Calculated properties

crystal	space group	case	method	remark	substitution energy [eV]
SnSiTe	P4/nmm, #129	phosphorus atom occupying a tellurium lattice site (P_Te), 1 in every 8 substituted	rVV10	-	0.7
Pb2HfTiO6	P4mm	Al substituting for Pb, 1 in 8	optB88-vdW	doubtful: it includes the strain energy of another functional's geometry	-0.6
SbI₄	Imma, #74	lead atom occupying an antimony lattice site (Pb_Sb), 1 in every 6 substituted	DFT-LDA	-	-0.4
Ga5P2As3	R3m	Si substituting for As (site 2 of 3), 1 in 12	r²SCAN+D3(BJ)-ATM	doubtful: it includes the strain energy of another functional's geometry	1.6
cubic zinc telluride	-	selenium atom occupying a tellurium lattice site (Se_Te), 1 in every 16 substituted	SevenNet-0 (machine-learned potential)	-	-0.3
Pb₃S₂Se	I4/mmm, #139	chlorine atom occupying a selenium lattice site (Cl_Se), 1 in every 5 substituted	DFT-LDA	doubtful: it includes the strain energy of another functional's geometry	-0.5
Ti₅C₂N₃	C2/m, #12	lead atom occupying a titanium lattice site (Pb_Ti) (next to 4 C and 2 N), 1 in every 15 substituted	GGA-PBE	-	9.3
ordered GaAs₀.₅Sb₀.₅	P3m1, #156	sulfur atom occupying an arsenic lattice site (S_As) (site 3 of 3), 1 in every 9 substituted	RPBE	doubtful: it includes the strain energy of another functional's geometry	0.0
ordered W₀.₂₅Mo₀.₇₅S₂	Pmm2, #25	scandium atom occupying a molybdenum lattice site (Sc_Mo) (site 2 of 3), 1 in every 6 substituted	optB88-vdW	-	0.3
SrPbNb2O6	Fm-3m	Sb substituting for Pb, 1 in 4	PET-OMat-S (machine-learned potential)	doubtful: the cell's symmetry or starting geometry may have kept it from a lower structure	2.4
wurtzite aluminum nitride	-	magnesium atom occupying an aluminum lattice site (Mg_Al), 1 in every 18 substituted	PET-OMat-S (machine-learned potential)	-	2.6
SrTiGeO₅	P2₁/c, #14	gallium atom occupying a germanium lattice site (Ga_Ge), 1 in every 4 substituted	r²SCAN	doubtful: it includes the strain energy of another functional's geometry	1.8
zinc germanium nitride	R3m, #160	silver atom occupying a zinc lattice site (Ag_Zn), 1 in every 7 substituted	GGA-PBE	-	3.1
In₂Ga₄P₃As₃	P3m1, #156	tin atom occupying an indium lattice site (Sn_In) (next to 4 As), 1 in every 6 substituted	DFT-LDA	doubtful: it includes the strain energy of another functional's geometry	0.8
HFeO2	Pmn21	Zn substituting for Fe, 1 in 8	GGA-PBEsol	-	-0.2
ordered Ta₀.₅Nb₀.₅C	P4/mmm, #123	hafnium atom occupying a niobium lattice site (Hf_Nb), 1 in every 8 substituted	PET-OMat-S (machine-learned potential)	-	-1.2